At the r2SCAN molecular dynamics level, the recoil ejection of N from the surface of initially clean TiN(100) in which N is replaced by 3 Cl, 2.8 per square nanometre (11.79 eV N recoil perpendicular to and away from the surface, site 2.65 Å below the outermost atom, 4 N–Ti surface bonds, cell area 0.71 nm², 0 K, one run) shows a ΔE_pot(t = 66.49 fs) of 10.22 eV, a ΔE_pot(t = 122 fs) of 10.74 eV, a ΔE_pot(t = 144.46 fs) of 10.11 eV, a ΔE_pot(t = 160.36 fs) of 9.34 eV and a ΔE_pot(t = 174.63 fs) of 9.53 eV.
At the r2SCAN molecular dynamics level, the recoil ejection of Hf(OH) from the surface of OH-covered a-HfO2 (6.7 per nm²) (1.19 nm² cell, 0 K, one simulation of a 21.96 eV kick along the outward normal to the whole Hf(OH) unit, which is anchored by 5 Hf-O bonds and whose Hf sits 3.64 Å below the top atom) (remark: may be off, as the trajectory didn't conserve energy well; a learned potential made the glass) shows a ΔE_pot(t = 259.5 fs) of 14.18 eV.
According to r2SCAN molecular dynamics, one impact of a neutral 50 eV Ar atom on (2×1)-reconstructed silicon (100) surface with one bromine atom bonded to each dimer atom (incidence angle 75° to the normal, impact parameters 1.18 Å (Br, 2.1 Å above the top) and 0.66 Å (Br, 2.1 Å above the top), 0 K, depth zero at the highest host atom, positive inward, negative outward) (remark: one trajectory, not a mean) has a ΔE_pot(t = 164.8 fs) of 2.83 eV and a ΔE_pot(t = 205.3 fs) of 1.99 eV.
According to r2SCAN molecular dynamics, the recoil ejection of Cu from the surface of initially bare Cu(100), then modified (added Cl: 1.0 per nm²) (kick along the outward normal to the Cu atom, which has 8 Cu-Cu and 1 Cu-Cl bonds to the surface and lies 1.67 Å below the highest atom, 1.01 nm² cell at 0 K, one trajectory after a recoil of 5.337 eV) has a ΔE_pot(t = 143.52 fs) of 4.46 eV and a ΔE_pot(t = 188.17 fs) of 4.45 eV.
According to r2SCAN molecular dynamics, the recoil ejection of Zn from the surface of fluorinated wurtzite ZnO(0001), with 5.6 bridging F per nm² (Zn kicked along the outward surface normal with 5.727 eV, bonded by 3 Zn-O and 2 Zn-F bonds, 1.10 Å beneath the topmost atom, 1.08 nm² supercell, T = 0 K, single trajectory) has a ΔE_pot(t = 14.23 fs) of 0.82 eV, a ΔE_pot(t = 26.84 fs) of 1.97 eV, a ΔE_pot(t = 44.58 fs) of 3.12 eV, a ΔE_pot(t = 71.58 fs) of 3.82 eV, a ΔE_pot(t = 119.58 fs) of 4.01 eV and a ΔE_pot(t = 173.58 fs) of 5.02 eV.
At the r2SCAN molecular dynamics level, one impact of a neutral 15 eV Ar atom on rearranged form of bare β-Si3N4(0001) (incident along the normal, aimed at a point 0.1 Å from the middle of the widest gap between the top atoms, on a line that passes 0.24 Å from N 1.7 Å below the top and 1.54 Å from Si 1.9 Å below the top, slab at 0 K, depths below the host's highest atom, negative above it) (remark: one trajectory, not a mean) shows a ΔE_pot(t = 84.5 fs) of 6.53 eV, a ΔE_pot(t = 98.6 fs) of 4.99 eV, a ΔE_pot(t = 112.6 fs) of 3.31 eV, a ΔE_pot(t = 127.7 fs) of 2.11 eV, a ΔE_pot(t = 141.7 fs) of 3.31 eV and a ΔE_pot(t = 183.4 fs) of 2.50 eV.
At the r2SCAN molecular dynamics level, one impact of a neutral 50 eV Ar atom on OCH3-bearing α-cristobalite SiO2(101), 4.9 per nm² (0° incidence, line of flight 2.00 Å from a H atom sitting 1.9 Å above the top and 1.51 Å from another H atom sitting 0.6 Å above the top, T_slab = 0 K, depths below the topmost host atom (negative above)) (remark: one trajectory, not a mean) shows a ΔE_pot(t = 0.8 fs) of -0.01 eV, a ΔE_pot(t = 5 fs) of 0.03 eV, a ΔE_pot(t = 9.2 fs) of 0.28 eV, a ΔE_pot(t = 13.4 fs) of 0.90 eV, a ΔE_pot(t = 17.6 fs) of 1.90 eV and a ΔE_pot(t = 21.9 fs) of 3.01 eV.
According to r2SCAN molecular dynamics, one impact of a neutral 50 eV Ar atom on Ge(100)-(2×1), with one Cl on each dimer atom (incident along the normal, aimed at a point 0.1 Å from the middle of the widest gap between the top atoms, on a line that passes 0.09 Å from Ge 2.6 Å below the top and 1.91 Å from Ge 4.0 Å below the top, slab at 0 K, depths below the host's highest atom, negative above it) (remark: one trajectory, not a mean) has a ΔE_pot(t = 26.1 fs) of 1.00 eV, a ΔE_pot(t = 30.3 fs) of 3.49 eV, a ΔE_pot(t = 41.2 fs) of 34.37 eV, a ΔE_pot(t = 88.9 fs) of 26.14 eV, a ΔE_pot(t = 131 fs) of 15.53 eV and a ΔE_pot(t = 174.7 fs) of 15.26 eV.
According to r2SCAN molecular dynamics, one impact of a neutral 50 eV Ar atom on Mo(110), with half a layer of O in threefold hollows (2×1) (incident along the normal, on a line that passes 0.72 Å from O 1.1 Å above the top and 0.97 Å from Mo 0.1 Å below the top, slab at 0 K, depths below the host's highest atom, negative above it) (remark: one trajectory, not a mean) has a ΔE_pot(t = 41.2 fs) of 12.78 eV, a ΔE_pot(t = 52.5 fs) of 22.43 eV, a ΔE_pot(t = 63 fs) of 19.56 eV, a ΔE_pot(t = 85.4 fs) of 21.93 eV, a ΔE_pot(t = 96.5 fs) of 27.01 eV and a ΔE_pot(t = 137.5 fs) of 21.96 eV.
At the r2SCAN molecular dynamics level, the recoil ejection of SiO2(OH)2 from the surface of H-terminated Si0.5Ge0.5(100)-(2×1), one H per dimer atom, with added O at 13.1 nm⁻² (kick along the outward normal to the group SiO2(OH)2 as a whole with ligands that it shared with its neighbours, which has 1 O-Ge and 1 O-Si bonds to the surface and whose Si lies 1.80 Å below the highest atom, 1.22 nm² cell at 0 K, one trajectory after a recoil of 12.43 eV) (remark: may be off, as the trajectory didn't conserve energy well) shows a ΔE_pot(t = 11.8 fs) of 2.37 eV, a ΔE_pot(t = 23.8 fs) of 4.80 eV, a ΔE_pot(t = 40.3 fs) of 6.97 eV, a ΔE_pot(t = 65.54 fs) of 8.21 eV, a ΔE_pot(t = 112.96 fs) of 9.20 eV and a ΔE_pot(t = 164.82 fs) of 9.27 eV.